Calculated properties

- ZnGa2S4 (space group I-42m): r²SCAN+D3(BJ) energy relative to the I-4 phase 7.35 meV per atom